According to r2SCAN+rVV10, perovskite-phase CaTiO3 with Pb occupying 6 of the Ca sites in 8 formula units (one quasi-random cell, stress-free, space group Pmm2) (remark: not checked against measurements; functionals give different forms of the perovskite cell) has a computed energy gap of 2.32 eV.
According to r2SCAN+rVV10//rev-vdW-DF2, the sublimation 1/2 Al2(CH2SiMe3)4(dmae)2(s) → AlC12H32NOSi2(g) (CH2SiMe3 has SMILES C[Si](C)(C)[CH2-]) (molecular crystal, space group C2/c, 2 formula units per primitive cell, hypothetical packing copied from the In analogue) (remark: the same calculation in rev-vdW-DF2 missed its lab check on differences between like compounds) has a static sublimation energy without vibrational contributions of 152.4 kJ mol⁻¹ and a latent heat of sublimation at 298 K, estimated by subtracting 2RT from the static energy of 147.5 kJ mol⁻¹.
According to r2SCAN+rVV10, the reaction Si-CH3 + HBr → Si-Br + CH4 of one molecule with one Si-CH3 bond in amorphous organosilicate dielectric (SiCOH) containing one -CH3 group per silicon atom (simulated as Si22C22O33H66) (typical-bond average, N = 3) (remark: this method missed its lab check on reaction energies; the glass is a bond-switching model) has a reaction energy (relative to the gas-phase molecule and pristine glass, by-product in the gas phase, negative if exothermic) of -1.02 eV.
According to r2SCAN+rVV10 on rescaled r2SCAN geometries, the V_N–S complex in hexagonal TaN in P-62m, hexagonal (remark: not checked against measurements; the small cell strains the interstitial, raising its energy) has a log₁₀(N_vac/N_host) for a trapped S fraction of 0.5 at T = 100 °C of -54.0, a log₁₀(N_vac/N_host) for a trapped S fraction of 0.5 at T = 400 °C of -29.7 and a log₁₀(N_vac/N_host) for a trapped S fraction of 0.5 at T = 800 °C of -18.5.
At the DFT-LDA level, La–Si co-doped polar o-phase HfO2 (Pca2_1) with La on 12.5% and Si on 6.25% of cation sites, compensated by vacancies on 3.12% of O sites (unstressed, one Hf26La4Si2O62 special quasi-random structure, single-domain, long axis labelled 1, positive 3 along the polarization relative to the fluorite parent phase) (remark: not checked against measurements) shows an elastic constant C44 of 42 GPa, an elastic constant C55 of 50 GPa and an elastic constant C66 of 80 GPa.
At the ωB97X-D3(BJ) level, gas-phase ligand exchange between ScBr3 and GeH4 to form ScHBr2 and GeH3Br shows a reaction entropy ΔSr (298 K, 1 bar) of 29.9 J/(mol K) and a zero-point energy correction to the reaction enthalpy of -3.8 kJ mol⁻¹.
At the PBEsol on rescaled r2SCAN geometries level, the V_Si–S complex in orthorhombic RhSi in Pnma, orthorhombic (S coordination: 6 Rh + 2 Si, vacancy E_f included, S ref.: H2S with H2 evolved, Si ref.: pure element) (remark: not checked against measurements) shows an energy of solution ΔE_sol (ZPE not included) of 1.60 eV and a solution energy including r2SCAN zero-point energy of 1.52 eV.
According to r2SCAN with a full core hole, a hydroxyl's O at interstitial H (charge +1) in amorphous 1:3:6 indium-gallium-zinc oxide (remark: such values missed their lab check; a learned potential made the glass; some sites aren't minima in HSE06; some sites include a lasting rearrangement of the glass) has a mean change in the oxygen K-edge X-ray absorption onset energy of the same atom on introducing the defect (3 sites coordinated to 1 In and 1 Zn) of 1.81 eV, a mean change in the oxygen K-edge X-ray absorption onset energy of the same atom on introducing the defect (6 sites coordinated to 1 In and 2 Zn) of 1.62 eV, an average defect-induced shift in the absorption onset of the O K edge, same atom with and without the defect, for the 8 absorbing sites bonded to 3 Zn of 1.90 eV, a mean O K-edge XAS centroid shift over 31 sites, relative to the same atom in the defect-free structure of 0.92 eV, an O K-edge absorption centroid shift relative to the same atom without the defect, minimum over 31 sites of 0.57 eV and a defect-induced shift of the O K-edge XAS centroid for the same atom (highest of 31 sites) of 1.38 eV.
According to RPBE on rescaled PBEsol geometries, the B step (close-packed, with a triangular microfacet) on the (111) surface of Ni in Fm-3m (unreconstructed, one layer high, from the vicinal (331) surface with terraces 5.0 Å wide) (remark: the same calculation in r2SCAN+rVV10 missed its lab check) has an energy to form one repeat length of step edge of 337 meV and a step formation energy β per unit length of 134.0 meV/Å.
According to RPBE on r2SCAN geometries, vanadium in place of an tungsten atom in amorphous W36Si14N50 (arithmetic mean over sites) (remark: not checked against measurements; a learned potential made the glass) has an E_f of the substitutional defect relative to bulk V and bulk W of -1.30 eV.
According to DFT (r2SCAN), interstitial Rh diffusion in hexagonal VN in P-6m2, hexagonal has a net Bader charge of the Rh atom in the transition state of -0.04 e, a m_Rh at the TS of 0 μ_B, a relaxation volume ΔV_rel at the transition state of 23.9 Å3, a nearest rhodium-nitrogen distance at the transition state of 1.81 Å and a nearest rhodium-vanadium distance at the transition state of 2.01 Å.
At the DFT (r2SCAN) level, an O atom (bonded to 2 Ga and 1 Zn; 2.41 Å from the defect) at an O vacancy (charge 0; the missing O was bonded to 2 Ga and 1 Zn; nearest metals Ga at 1.4 Å, Ga at 1.6 Å, Zn at 2.3 Å, Ga at 2.8 Å and Ga at 3.2 Å) in amorphous Ga-Zn oxide (Ga:Zn = 5:1) (remark: not checked against measurements; a learned potential made the glass; with the core hole its sign may differ) shows an initial-state ΔBE(O 1s) vs. the O mean in the defect-free film of 0.11 eV and an O 1s binding energy shift in the initial-state approximation, relative to the same atom without the defect of 0.39 eV.
According to G0W0@ωB97X-D3(BJ)//ωB97X-D3(BJ), gaseous MgH(NH2) (name: amidohydridomagnesium) (remark: not checked against measurements) has a negative of the energy of occupied level 2 relative to vacuum, counted from the highest, degenerate levels grouped of 10.4 eV, a negative of the energy of occupied level 3 relative to vacuum, counted from the highest, degenerate levels grouped of 12.7 eV, a negative of the energy of occupied level 4 relative to vacuum, counted from the highest, degenerate levels grouped of 15.3 eV and a negative of the energy of occupied level 5 relative to vacuum, counted from the highest, degenerate levels grouped of 25.1 eV.
According to TASK on r2SCAN+rVV10 geometries, a Hf0.5Zr0.5O2(001) thin-film capacitor (polar Pca2_1 phase) with NbN(001) electrodes at zero bias (short circuit) (d = 8 cation planes, ordered cation sublattice, B1-phase NbN strained to be commensurate with the film, one domain, abrupt junctions, P referred to the cubic fluorite parent phase) (remark: the same calculation in HSE06 missed its lab check; the electrode is strained by up to 6.6%; the film became distorted at an interface) has a Φn (P pointing toward the interface) of 1.46 eV.
According to RPBE, grain boundary diffusion of H in bcc Nb along the Σ5(210)[001] symmetric tilt boundary (remark: the same calculation in r2SCAN missed its lab check) has a substitutional hydrogen energy relative to the most stable hydrogen state there of 0.94 eV and an energy of the H interstitial relative to the lowest-energy H configuration there of 0.00 eV.
According to RPBE//rev-vdW-DF2, the elementary step SiH3Cl* → SiH2Cl* + H* on the F-precovered (5.1 per nm²) Si-terminated PtSi(011) surface, axes b < a < c (cell cross-section 1.58 nm^2) (remark: any barrier to entering the layer is left out; the top lies below the separated reactants or products) has an ETS relative to the gas-phase reactant of 0.93 eV.